Computed values

r²SCAN+rVV10 predicts that a 6-atom Bi nanocluster on a single-layer 1T-SnS2 nanosheet (lowest form found, unreacted with the surface) (remark: this method missed its lab check) has an Eb/n relative to isolated gas-phase atoms (positive = bound) of 2.09 eV, a dissociation energy into adsorbed 4-atom and 2-atom clusters of 1.48 eV and a dissociation energy into adsorbed 3-atom and 3-atom clusters of 1.44 eV.
rev-vdW-DF2 predicts that SiO2(101)-supported Sb_5 (α-cristobalite phase, 2.4 –OSiMe3 and 2.4 –OH per nm² of surface) (lowest form found, unreacted with the surface) (remark: the same calculation in r2SCAN+rVV10 missed its lab check; an atom lies within the surface) has an Eb/n relative to isolated gas-phase atoms (positive = bound) of 2.38 eV and a dissociation energy into adsorbed 3-atom and 2-atom clusters of 2.22 eV.